| Crystal | Symmetry | System | Theory | Remark | Result |
|---|---|---|---|---|---|
| HfRhSn | P-62c | neutral Rh vacancy (9-fold site), 36-atom cell | r²SCAN | - | DOS near EF (about ±0.4 eV) 0.361 states/eV per atom |
| Sn6Nb6Sr | P6/mmm, hexagonal | neutral tin vacancy (site 1 of 3), calculated in a cell of 26 atoms | DFT-LDA | - | DOS near EF (about ±0.4 eV) 0.767 states/eV per atom |
| Sc3C2Sb | P63/mmc | neutral C vacancy, 36-atom cell | MS-B86bl | - | DOS near EF (about ±0.4 eV) 0.359 states/eV per atom |
| AlRu2Nb | Fm-3m, cubic | zirconium atom occupying a niobium lattice site, 1/8 substitution | r²SCAN | - | DOS near EF (about ±0.4 eV) 0.250 states/eV per atom |
| Pd6BaSi4 | P-6m2, hexagonal | neutral silicon antisite on the palladium site (11-fold site), calculated in a cell of 33 atoms | GGA-PBEsol | - | DOS near EF (about ±0.4 eV) 0.419 states/eV per atom |
| NbIr7 | Fm-3m | - | r2SCAN-L | - | DOS near EF (about ±0.4 eV) 0.763 states/eV per atom |
| gamma-MoC | - | tantalum atom occupying a molybdenum lattice site, 1/18 substitution | SOGGA | - | DOS near EF (about ±0.4 eV) 0.260 states/eV per atom |
| AlPd3 | Pm-3m, cubic | - | MS1 | - | DOS near EF (about ±0.4 eV) 0.705 states/eV per atom |
| CuCaBN | P4/nmm, tetragonal | - | r²SCAN | - | DOS near EF (about ±0.4 eV) 0.250 states/eV per atom |
| tetragonal Mo5Si3 | I4/mcm, tetragonal | - | r2SCAN-L | - | DOS near EF (about ±0.4 eV) 0.660 states/eV per atom |
| Hf3Se4Te2 | P3m1, trigonal | neutral selenium vacancy (site 1 of 4), calculated in a cell of 36 atoms | r2SCAN+D3(BJ) | - | DOS near EF (about ±0.4 eV) 0.268 states/eV per atom |
| Y5Ag2In | I4/mcm | neutral Y vacancy (14-fold site), 32-atom cell | DFT-LDA | - | DOS near EF (about ±0.4 eV) 1.289 states/eV per atom |
| Nb2ZrN3 | R32, rhombohedral | - | SCAN+rVV10 | - | DOS near EF (about ±0.4 eV) 0.329 states/eV per atom |
| Cu11Sb3 | Pm | neutral Cu vacancy (site 2 of 11), 28-atom cell | HSE | - | DOS near EF (about ±0.4 eV) 0.206 states/eV per atom |
| ReInBa2O6 | Fm-3m, cubic | thallium atom occupying an indium lattice site, 1/4 substitution | r2SCAN+D3(BJ) | - | DOS near EF (about ±0.4 eV) 0.151 states/eV per atom; spin polarization near the Fermi level 79.18 %; total spin magnetic moment of the cell 6 μB; maximum site-projected spin moment 1.684 μB |
| Sc3RuGa3Ge2 | P31m | - | HISS | - | DOS near EF (about ±0.4 eV) 0.170 states/eV per atom |
| In2Al2N3Sb | Pm | neutral In vacancy (site 2 of 4), 32-atom cell | DFT-LDA | doubtful | DOS near EF (about ±0.4 eV) 0.143 states/eV per atom |
| Ga6Fe6Mn | Immm, orthorhombic | - | DFT-LDA | - | DOS near EF (about ±0.4 eV) 0.538 states/eV per atom; spin polarization near the Fermi level -33.54 %; maximum site-projected spin moment 3.730 μB |
| BaCa3Pd | Pm-3m | neutral Ca-on-Ba antisite, 35-atom cell | r2SCAN+SOC | - | DOS near EF (about ±0.4 eV) 0.815 states/eV per atom |
| Zn2WTi3 | P4/mmm, tetragonal | gallium atom occupying a zinc lattice site, 1/8 substitution | HSEsol | - | DOS near EF (about ±0.4 eV) 0.560 states/eV per atom |
| SnPd4Sr2Sb3 | P-4m2, tetragonal | - | HISS | - | DOS near EF (about ±0.4 eV) 0.380 states/eV per atom |
| USiS | P4/nmm, tetragonal | neutral hydrogen in an interstitial position, calculated in a cell of 24 atoms | r²SCAN | - | DOS near EF (about ±0.4 eV) 0.778 states/eV per atom; spin polarization near the Fermi level 58.15 %; total spin magnetic moment of the cell 15.45 μB; maximum site-projected spin moment 1.970 μB |
| Ca2CuZn4Si3 | C222 | - | BEEF-vdW | - | DOS near EF (about ±0.4 eV) 0.284 states/eV per atom |
| Hf5TiC6 | P4/mmm | Zr substituting for Hf (site 3 of 3), 1 in 20 | DFT-LDA | - | DOS near EF (about ±0.4 eV) 0.153 states/eV per atom |